Q: What does r2SCAN molecular dynamics give for the recoil ejection of CuH from the surface of (111) surface of copper, initially bare, with 6.1 hydrogen atoms added per square nanometer (kick along the outward normal to the group CuH as a whole with ligands that it shared with its neighbours, which has 9 Cu-Cu, 1 Cu-H and 2 H-Cu bonds to the surface and whose Cu lies 0.94 Å below the highest atom, 0.66 nm² cell at 0 K) (remark: this method missed its lab check on differences between elements' cohesive energies; it probably has to squeeze past another atom)?
A: The threshold recoil energy (at which the Cu leaves as Cu) is 5.22 eV.